{"compound": "hexagonal Mg4PtPdGe2", "space_group": "P-6m2, #187", "method": "PET-OMat-S (machine-learned potential)", "formation energy per atom [eV atom⁻¹]": -0.49}
{"compound": "Pd2MnGa", "space_group": "Fm-3m", "method": "r2SCAN-L", "calculated VBM–CBM gap [eV]": 0.00}